Formula; System; Theory; Minimum C-W distance [Å]; net Bader charge of the C solute atom [e]; GB expansion along the plane normal, referenced to the clean GB [Å]
C at the Σ3(110) twist GB in bcc W; interstitial solute, N/A = 1.17 nm⁻²; DFT-r2SCAN; 2.04; -1.72; 0.05